Simulation summary

Within diffusion Monte Carlo on cohesion (with LDA's fixed nodes, against r2SCAN+rVV10), zinc blende aluminum phosphide (space group F-43m, #216) is found to have a cohesive energy correction ΔE_coh from diffusion quantum Monte Carlo of -0.17 eV per atom. Within diffusion Monte Carlo on cohesion (with LDA's fixed nodes, against r2SCAN), SrSc2F8 (space group I-42m, #121) is found to have a cohesive energy correction ΔE_coh from diffusion quantum Monte Carlo of 0.01 eV per atom. Sr2SiS4 (space group P21/m, #11) was studied in diffusion Monte Carlo on cohesion (with LDA's fixed nodes, against r2SCAN), where its cohesive energy correction ΔE_coh from diffusion quantum Monte Carlo equals -0.04 eV per atom. NaCaCl3 (space group R-3, #148) was studied in diffusion Monte Carlo on cohesion (with LDA's fixed nodes, against r2SCAN), where its cohesive energy correction ΔE_coh from diffusion quantum Monte Carlo equals 0.01 eV per atom. RbLiO (space group Pnma, #62) was studied in diffusion Monte Carlo on cohesion (with LDA's fixed nodes, against r2SCAN), where its cohesive energy correction ΔE_coh from diffusion quantum Monte Carlo equals 0.09 eV per atom. Within diffusion Monte Carlo on cohesion (with LDA's fixed nodes, against r2SCAN), valentinite (antimony trioxide) is found to have a cohesive energy correction ΔE_coh from diffusion quantum Monte Carlo of 0.02 eV per atom. AlSi2P (space group I-42d, #122) was studied in diffusion Monte Carlo on cohesion (with LDA's fixed nodes, against r2SCAN), where its cohesive energy correction ΔE_coh from diffusion quantum Monte Carlo equals -0.04 eV per atom. Ca3Al3N5 (space group P-1, #2) was studied in diffusion Monte Carlo on cohesion (with LDA's fixed nodes, against r2SCAN), where its cohesive energy correction ΔE_coh from diffusion quantum Monte Carlo equals -0.06 eV per atom. Within diffusion Monte Carlo on cohesion (with LDA's fixed nodes, against r2SCAN), Mg3P2 (magnesium phosphide) (space group P-3m1, #164) is found to have a cohesive energy correction ΔE_coh from diffusion quantum Monte Carlo of -0.14 eV per atom. theta-alumina was studied in diffusion Monte Carlo on cohesion (with LDA's fixed nodes, against r2SCAN+rVV10), where its cohesive energy correction ΔE_coh from diffusion quantum Monte Carlo equals -0.15 eV per atom. Within diffusion Monte Carlo on cohesion (with LDA's fixed nodes, against r2SCAN), Ca2SiO4 (dicalcium silicate) (space group P-3m1, #164) is found to have a cohesive energy correction ΔE_coh from diffusion quantum Monte Carlo of -0.04 eV per atom. Rb2NaScF6 (space group Fm-3m) was studied in diffusion Monte Carlo on cohesion (with LDA's fixed nodes, against r2SCAN), where its cohesive energy correction ΔE_coh from diffusion quantum Monte Carlo equals 0.01 eV per atom. Within diffusion Monte Carlo on cohesion (with LDA's fixed nodes, against r2SCAN), Na2H4Te2O7 (space group P-1, #2) is found to have a cohesive energy correction ΔE_coh from diffusion quantum Monte Carlo of -0.12 eV per atom. Mg3Se2S (space group P-3m1, #164) was studied in diffusion Monte Carlo on cohesion (with LDA's fixed nodes, against r2SCAN), where its cohesive energy correction ΔE_coh from diffusion quantum Monte Carlo equals -0.03 eV per atom. Within diffusion Monte Carlo on cohesion (with LDA's fixed nodes, against r2SCAN), CsCO2F (space group P21/m, #11) is found to have a cohesive energy correction ΔE_coh from diffusion quantum Monte Carlo of -0.05 eV per atom. Within diffusion Monte Carlo on cohesion (with LDA's fixed nodes, against r2SCAN), Mg2ZnN2 (space group I4/mmm) is found to have a cohesive energy correction ΔE_coh from diffusion quantum Monte Carlo of -0.21 eV per atom.